{"compound": "amorphous SiO2/largely crystalline HfO2 with an oxide layer of 75% Sr and 25% Zr", "method": "r2SCAN", "remark": "a learned potential made the glass", "threshold-voltage change (ΔVTH) [V]": -1.057, "added thickness [Å]": 2.513, "ΔE per cation vs. crystalline oxide [eV]": -0.804}
{"compound": "Pmmn Ag3Sn(100) on I-42d MgGeP2(110)", "method": "r2SCAN+rVV10 with HSE06 band edges", "remark": "this method failed a lab check: a barrier's change between two metals on one substrate", "n-SBH [eV]": 0.94, "p-SBH [eV]": 1.14}
{"compound": "barium fluoride (111) [Fm-3m]/platinum(111) [Fm-3m] stack", "method": "r2SCAN+rVV10", "remark": "this method missed its lab check", "zero-frequency relative permittivity of the film in the normal direction": 7.40}
{"compound": "Ti3InN(100) [Pm-3m] on HgCdTe2(001) [P-4m2] [zincblende (100)]", "method": "r2SCAN+rVV10 with HSE06 band edges", "remark": "this method failed a lab check: a barrier's change between two metals on one substrate", "n-SBH [eV]": -0.31, "p-SBH [eV]": 0.74}
{"compound": "Fm-3m CdO(100) on I41/amd In2S3(001)", "method": "r2SCAN+rVV10", "W_sep [J/m^2]": 0.87, "shortest interatomic distance across the interface [Å]": 2.23, "interface dipole Δ [eV]": -1.51}
{"compound": "1L-platinum ditelluride/1L-hafnium diselenide", "method": "HSE06 with r2SCAN's spin-orbit shift", "remark": "unreliable, as it has next to no gap", "theoretical band gap Eg of HfSe2 [eV]": 1.132, "theoretical band gap Eg of PtTe2 [eV]": 0.646}
{"compound": "Fm-3m Al(111) on C2/m MnPS3(001)", "method": "r2SCAN+rVV10 with HSE06 band edges", "remark": "this method failed a lab check: a barrier's change between two metals on one substrate", "n-SBH [eV]": 0.57, "p-SBH [eV]": 2.42}
{"compound": "Ti2AlC(0001) [P6_3/mmc]/lanthanum oxychloride (001) [P4/nmm] stack", "method": "r2SCAN+rVV10", "shortest interatomic distance across the interface [Å]": 2.45, "interface dipole Δ [eV]": 1.38}
{"compound": "I-42d AgInS2(110) on Fm-3m KH(110)", "method": "r2SCAN+rVV10", "W_sep [J/m^2]": 1.15, "shortest interatomic distance across the interface [Å]": 1.78, "interface dipole Δ [eV]": 3.41}
{"compound": "erbium dihydride on zinc oxide (0001)", "method": "r2SCAN", "interface energy [J/m^2]": -5.66}
{"compound": "Nb3Te(110) [Pm-3n] on titanium nickel tin (110) [F-43m]", "method": "r2SCAN+rVV10 with HSE06 band edges", "remark": "this method failed a lab check: a barrier's change between two metals on one substrate", "n-SBH [eV]": 0.11, "p-SBH [eV]": 0.48}
{"compound": "Fm-3m Cu(110) on Imma MgB7(011)", "method": "r2SCAN+rVV10 with HSE06 band edges", "remark": "this method failed a lab check: a barrier's change between two metals on one substrate", "n-SBH [eV]": 1.29, "p-SBH [eV]": 0.86}